Simulation summary

When substitutional Se on the Cl site (Se$_\text{Cl}$) (6-fold site) in RbCl$_{2}$ in I4/mmm (on 1 of 20 sublattice sites) is calculated with DFT-LDA (remark: doubtful: it includes the strain energy of another functional's geometry), the energy of substitution is 2.7 eV.
When a BaSr$_{2}$CaSb$_{2}$O(100) slab in I4mm (d$_{slab}$ = 4.9 Å) is calculated with GGA-PBEsol, the electron affinity (EA) is 1.8 eV.
We ran r²SCAN on a (11-20) film of TiZnGa (about 8 Å thick, with In for the outermost Ga) and found that its electronic DOS in a window of about ±0.2 eV centered on the Fermi energy is 0.567 states/eV per atom.
When ZrTiN$_{2}$ in C2/m is calculated with r²SCAN, the a-axis length is 10.38 angstrom, the length of lattice vector b is 3.133 angstrom, the unit cell dimension c is 5.444 angstrom, the mass per unit volume is 6.362 g/cc, the mean nearest-neighbour distance is 2.161 angstrom and the cell angle beta (conventional cell) is 99.97 °.
We ran HSE on the (100) surface of W3Si4 in I4/mmm (4.8 Å film) (remark: doubtful: it includes the strain energy of another functional's geometry) and found that its surface energy is 3.1 J/m2.
When Sr$_{3}$BiS$_{4}$ in I4/mmm is calculated with r2SCAN+SOC, the electronic DOS in a window of about ±0.4 eV centered on the Fermi energy is 0.140 states/eV per atom.
When a 2D sheet of Hf$_{2}$Pt$_{3}$S$_{7}$Se$_{3}$ is calculated with r²SCAN (remark: doubtful), the electron affinity (EA) is 4.7 eV.
When Rh$_{2}$Ni$_{5}$Al$_{7}$ in P2/m is calculated with mBEEF, the electronic DOS in a window of about ±0.4 eV centered on the Fermi energy is 0.416 states/eV per atom.
When a neutral Fe vacancy (V$_\text{Fe}$) (site 1 of 6) in MnFe$_{9}$CoPt in P4mm (24 atoms/cell) is calculated with r²SCAN, the electronic DOS in a window of about ±0.4 eV centered on the Fermi energy is 0.674 states/eV per atom, the spin polarization near E$_{F}$ is -59.62 %, the total magnetic moment per cell is 58.73 μB and the highest spin moment of any atom is 3.371 μB.
We ran HSE on the (110) surface of Ga3As2Sb in Cmc21 (8.1 Å film) and found that its electron affinity (EA) is 3.6 eV.
When a neutral S-on-Te antisite in Cu2STe in I-42d (32-atom cell, from the pure elements) is calculated with SevenNet-l3i5 (machine-learned potential), the formation energy is -0.1 eV.
We ran GGA-PBEsol on a neutral Co vacancy (V$_\text{Co}$) (site 6 of 7) in Co$_{13}$Ni$_{3}$ in Amm2 (32 atoms/cell) and found that its electronic DOS in a window of about ±0.4 eV centered on the Fermi energy is 1.000 states/eV per atom, its spin polarization near E$_{F}$ is -57.49 %, its total magnetic moment per cell is 44.56 μB and its highest spin moment of any atom is 1.703 μB.
When a CsIF(110) slab in I4/mmm (d$_{slab}$ = 6.2 Å) is calculated with mBEEF, the electron affinity (EA) is 2.8 eV.
When a Sc$_{2}$Au$_{3}$Ag(110) slab in P4mm (d$_{slab}$ = 12.4 Å) is calculated with r2SCAN+SOC, the electronic DOS in a window of about ±0.2 eV centered on the Fermi energy is 0.529 states/eV per atom.
When the (11-20) surface of Y4N3 in R-3m (6.9 Å film) is calculated with r2SCAN+D3(BJ)-ATM (remark: doubtful: it includes the strain energy of another functional's geometry), the surface energy is 1.9 J/m2.
We ran r2SCAN+SOC on a Sc$_{4}$PtCu$_{2}$Ga(10-10) slab in R-3m (d$_{slab}$ = 6.6 Å) and found that its electronic DOS in a window of about ±0.2 eV centered on the Fermi energy is 0.641 states/eV per atom.
We ran r²SCAN on Sc$_{2}$C in P-3m1 and found that its a-axis length is 3.323 angstrom, its unit cell dimension c is 5.661 angstrom, its mass per unit volume is 3.127 g/cc, its mean nearest-neighbour distance is 2.279 angstrom and its shortest interatomic distance d$_{min}$ is 2.279 angstrom.
We ran GGA-PBEsol on Au$_{8}$Cu in I4/mmm and found that its frequency of the lowest Γ-point optical mode (negative values denote imaginary frequencies) is 58.55 cm^-1.
When substitutional Nb on the Hf site (Nb$_\text{Hf}$) (site 4 of 4) in Hf$_{7}$TiC$_{8}$ in C2/m (on 1 of 14 sublattice sites) is calculated with MS-B86bl (remark: doubtful: it includes the strain energy of another functional's geometry), the energy of substitution is 0.5 eV.
When a (100)-oriented slab of Rh$_{2}$Ge (~11 Å thick, outermost Rh replaced by Au) is calculated with HSE, the WF is 4.4 eV.
We ran GGA-PBEsol on a CoPt$_{8}$(100) slab in I4/mmm (d$_{slab}$ = 8.2 Å) and found that its mean nearest-neighbour distance is 2.650 angstrom, its film thickness measured between the outermost atomic centers is 6.669 angstrom and its shortest interatomic distance d$_{min}$ is 2.608 angstrom.
We ran MACE-MPA-0+D3(BJ) (machine-learned potential) on a neutral Bi-on-S antisite in KBiS2 in P-3m1 (36-atom cell, from the pure elements) and found that its formation energy is 2.5 eV.
We ran GGA-PBEsol on a neutral In vacancy (site 1 of 7) in In7P2As4Sb in R3m (42-atom cell) (remark: doubtful: it relaxed to a cell whose proportions differ from the given one's by over 8%) and found that its total magnetic moment per cell is 0.778 μB and its highest spin moment of any atom is 0.152 μB.
When an In$_{3}$NP$_{2}$(110) slab in Cmc2$_{1}$ (d$_{slab}$ = 3.8 Å) is calculated with HSE, the calculated E$_{gap}$ is 2.8 eV.
We ran BEEF-vdW on LaNiRuGe$_{2}$ in F222 and found that its cell volume per atom is 19 Å³ per atom.
When substitutional Ta on the U site (Ta$_\text{U}$) in Ba$_{2}$UMnO$_{6}$ in Fm-3m (on 1 of 4 sublattice sites) is calculated with GGA-PBEsol (remark: doubtful), the energy of substitution is 0.6 eV.
When NbV2Ga2 in C2/m is calculated with PBEsol+DMFT, the calculated E$_{gap}$ is 0.0 eV.
We ran r²SCAN on a Pt$_{3}$Zn$_{2}$(10-11) slab in R-3m (d$_{slab}$ = 9.7 Å) and found that its electronic DOS in a window of about ±0.2 eV centered on the Fermi energy is 0.544 states/eV per atom.
When the (11-20) surface of CaBSi in P-6m2 (8.8 Å film) is calculated with HSE, the calculated E$_{gap}$ is 0.0 eV.
When AlB$_{2}$P$_{2}$As in I-4m2 is calculated with GGA-PBEsol, the E$_{form}$ is -0.2 eV/atom.
We ran vdW-DF2 on Ca$_{4}$PbTe$_{5}$ in I4/mmm (remark: doubtful: it includes the strain energy of another functional's geometry) and found that its E$_{form}$ is -1.5 eV/atom.
When a CaAgSb(010) slab in Pnma (d$_{slab}$ = 6.8 Å) is calculated with HSE, the electron affinity (EA) is 3.5 eV.